Calculated properties

HSE06 gives FeTeS in Pmn21 a computed lowest direct bandgap of 1.45 eV, a computed band gap including spin-orbit coupling of 1.27 eV and a computed direct gap Eg,dir with spin-orbit coupling included of 1.38 eV.